Compound & Symmetry & System & Method & Result \\
\hline
ordered Cd$_{0.2}$Hg$_{0.8}$S$_{0.2}$Te$_{0.8}$ & Imm2 & - & DFT-r2SCAN & density 7.256 g/cm³; mean distance to the nearest neighbour 2.767 Å; lattice constant a 4.574 Å; lattice constant b 4.580 Å; lattice constant c 31.84 Å; mean distance from the Cd site to its 4 nearest neighbours 2.716 Å \\
AlBNP & Pmm2 & -3% biaxial strain in the (010) plane, other dimensions held & DFT-r2SCAN & lowest optical phonon at the zone centre (negative if imaginary) 275.9 cm⁻¹ \\
vanadium ditelluride & P6$_3$mc & - & rVV10+SOC & magnetic moment 0.39 μB/atom \\
ordered InAs$_{0.75}$Sb$_{0.25}$ & R3m & -1.5% biaxial strain in the (0001) plane, other dimensions held & PBEsol0 & computed band gap 0.31 eV \\